{"compound": "MgAu6Al5", "space_group": "No. 65", "method": "r²SCAN", "reflectance at a wavelength of 450 nm [%]": 84, "reflectance at a wavelength of 550 nm [%]": 82, "reflectance at a wavelength of 633 nm [%]": 83, "reflectance at a wavelength of 650 nm [%]": 82}